| Formula | Space group | Case | Functional | Remark | E_vac − E_F [eV] |
|---|---|---|---|---|---|
| ordered Ti2Ge0.5Si0.5(101) | P4/mcc, no. 124 | 3.9 Å thick film | N12 | - | 3.55 |
| NiRhMo2(110) | Pmmm, no. 47 | 4.4 Å thick film | HISS | - | 4.79 |
| NiCo4(001) | Immm, no. 71 | 18.3 Å thick film | DFT-r2SCAN | - | 4.41 |
| Al6CuRu3(010) | Amm2, no. 38 | 8.7 Å thick film | DFT-HSE06 | - | 4.68 |
| FeB-type HfSi | Pnma | (001) surface, 10.4 Å film | rev-vdW-DF2 | - | 4.28 |
| DyNiSi2 | Cmcm | (001) surface, 3.9 Å film | DFT-PBEsol | not the ground state | 4.17 |
| UBaTe4(100) | C2/m, no. 12 | 12.3 Å thick film | DFT-PBEsol | - | 3.90 |
| OsO2Cl2 | I4/mmm, no. 139 | two-dimensional crystal, 2 ML | rMS-RPBEl | doubtful | 6.97 |
| Nb4Ta5Zr(101) | P4/mmm, no. 123 | 9.7 Å thick film | r2SCAN+SOC | - | 3.69 |
| IrBa2O3(010) | Immm, no. 71 | 8.0 Å thick film | DFT-r2SCAN | - | 2.26 |
| Sc5SbTe4(100) | I4/m, no. 87 | 9.2 Å thick film | DFT-PBEsol | - | 3.37 |
| MoFeSr2O6(100) | I4/m, no. 87 | 8.3 Å thick film | DFT-PBEsol | - | 4.08 |
| CaNiSi2 | Cmcm | (001) surface, 5.8 Å film | DFT (LDA) | - | 3.87 |
| AlZnLa(001) | Pnma, no. 62 | 11.2 Å thick film | HISS | - | 2.84 |
| PdPtTe3S | - | Cu_Pt in a sheet, 1 out of 4 | DFT-r2SCAN | doubtful | 4.71 |
| GaTi2C(11-20) | R3m, no. 160 | 9.1 Å thick film | DFT-HSE06 | - | 2.82 |